the (100) Ba2FO3Y surface (P4/nmm) (8.7 Å film) was studied in DFT (PBEsol), where its surface energy equals 0.61 J/m2.
The (100) surface of ScPtCu (I4mm) (6.7 Å film) was studied in PET-OMat-S (machine-learned potential), where its surface energy equals 1.61 J/m2.
the (010) Al2GaSb3 surface (Cc) (6.5 Å film) was studied in HISS+SOC (remark: doubtful: it includes the strain energy of another functional's geometry), where its surface energy equals 0.67 J/m2.
The (110) surface of Ti2Pt2InBi (I-42d) (6.6 Å film) was studied in MACE-MPA-0+D3(BJ) (machine-learned potential), where its surface energy equals 1.62 J/m2.
Within optB88-vdW, the (001) In2PdZr surface (Cmcm) (6.9 Å film) (remark: doubtful: it includes the strain energy of another functional's geometry) is found to have a surface energy of 1.39 J/m2.
Within HSE06 hybrid DFT, the (11-20) CrLiSe2 surface (P-3m1) (10.9 Å film) is found to have a surface energy of 0.82 J/m2.
Within HSE06 hybrid DFT, the (010) Cu2S3Sn surface (Fdd2) (11.4 Å film) (remark: doubtful: it includes the strain energy of another functional's geometry) is found to have a surface energy of 0.43 J/m2.
Within SevenNet-0 (machine-learned potential), the (010) ordered Ta0.6Nb0.4C surface (Immm) (6.7 Å film) is found to have a surface energy of 1.65 J/m2.
Within HSE06 hybrid DFT, the (10-10) surface of Mg2MnNi3 (P63/mmc) (8.4 Å film) (remark: doubtful: it includes the strain energy of another functional's geometry) is found to have a surface energy of 1.36 J/m2.
Within r2SCAN meta-GGA, the (100) AgCu3 surface (P4/nmm) (6.8 Å film) is found to have a surface energy of 1.48 J/m2.
the (001) Cu5Pt2 surface (C2/c) (17.0 Å film) was studied in DFT (PBEsol), where its surface energy equals 2.22 J/m2.
the (11-20) AlAu6La2 surface (P-3m1) (6.3 Å film) was studied in r2SCAN+SOC (remark: doubtful: it includes the strain energy of another functional's geometry), where its surface energy equals 0.97 J/m2.
the (100) Ca2MgNi2 surface (Immm) (12.4 Å film) was studied in PET-OMat-S (machine-learned potential), where its surface energy equals 0.86 J/m2.
the (001) Li4O5Se surface (C2/c) (11.6 Å film) was studied in HSE06 hybrid DFT, where its surface energy equals 0.61 J/m2.
the (100) PSb2Y3 surface (I4/mmm) (10.5 Å film) was studied in r2SCAN+rVV10+SOC (remark: doubtful: it includes the strain energy of another functional's geometry), where its surface energy equals 1.34 J/m2.
The (001) surface of Sr2Au (Pnnm) (4.5 Å film) was studied in DFT (PBEsol), where its surface energy equals 0.57 J/m2.
Within r2SCAN meta-GGA, the (010) Co2Ga3La3 surface (C2/m) (4.4 Å film) is found to have a surface energy of 1.15 J/m2.
Within MACE-MPA-0 (machine-learned potential), the (101) RuSc2Zn2 surface (I4/mmm) (9.4 Å film) is found to have a surface energy of 1.47 J/m2.
the (010) NbTa4Ti2 surface (P-1) (6.1 Å film) was studied in DFT (PBEsol), where its surface energy equals 2.59 J/m2.
The (100) surface of BaIrRhSi2 (I-4m2) (8.2 Å film) was studied in BEEF-vdW (remark: doubtful: it includes the strain energy of another functional's geometry), where its surface energy equals 1.36 J/m2.
the (100) ordered InAs0.8Sb0.2 surface (Imm2) (4.4 Å film) was studied in r2SCAN+SOC (remark: doubtful: it includes the strain energy of another functional's geometry), where its surface energy equals 0.44 J/m2.
The (010) surface of Fe2Pt3 (Fdd2) (6.5 Å film) was studied in MS-PBEl (remark: doubtful: it includes the strain energy of another functional's geometry), where its surface energy equals 2.22 J/m2.
the (110) Al2NiPt surface (Fm-3m) (4.2 Å film) was studied in r2SCAN meta-GGA, where its surface energy equals 1.52 J/m2.
Within HSE06 hybrid DFT, the (100) surface of Pb5S3SeTe (Imm2) (8.5 Å film) (remark: doubtful: it includes the strain energy of another functional's geometry) is found to have a surface energy of 0.23 J/m2.
Within r2SCAN meta-GGA, the (010) surface of Ba2GeO2Te2 (P21/m) (6.4 Å film) is found to have a surface energy of 0.18 J/m2.
the (001) KO6ScTi2 surface (C2/c) (5.9 Å film) was studied in r2SCAN+D3(BJ)-ATM, where its surface energy equals 0.59 J/m2.
the (110) Al4Ir3Pt surface (P4/mmm) (10.3 Å film) was studied in HSE06 hybrid DFT (remark: doubtful: it includes the strain energy of another functional's geometry), where its surface energy equals 2.27 J/m2.
Within DFT (PBEsol), the (100) Hf8Sn surface (I4/mmm) (9.5 Å film) is found to have a surface energy of 2.15 J/m2.
the (100) ordered Ga0.8Al0.2Sb surface (I-4) (9.7 Å film) was studied in DFT (PBEsol), where its surface energy equals 0.68 J/m2.
Within DFT (PBEsol), the (10-10) Al2Cu4Zn3 surface (P-3m1) (7.2 Å film) (remark: doubtful: the cells may differ in a second way, such as a distortion that only some of them made, so their differences needn't come from the stated change) is found to have a surface energy of 1.23 J/m2.
Within r2SCAN meta-GGA, the (100) ordered Cd0.6Zn0.4S surface (Imm2) (7.9 Å film) is found to have a surface energy of 0.46 J/m2.
the (110) CoMgSc2 surface (P4/mmm) (8.8 Å film) was studied in PET-OMat-S (machine-learned potential), where its surface energy equals 1.06 J/m2.